Calculated properties

Formula & Case & Functional & Remark & Energy of mixing from ZnSnBr6 and ZnSnI6 as such sheets [meV/atom] \\
\hline
SnZnI$_{5}$Br & 2D sheet & GGA-PBEsol & doubtful: the cell and its end members may not have kept one structure & 2.507 \\
ZnSnI2Br4 & sheet & GGA-PBEsol & doubtful: the cell and its end members may not have kept one structure & 4.195 \\
ZnSnI4Br2 & sheet & PET-OMAD-S (machine-learned potential) & doubtful: the cell and its end members may not have kept one structure & 3.950 \\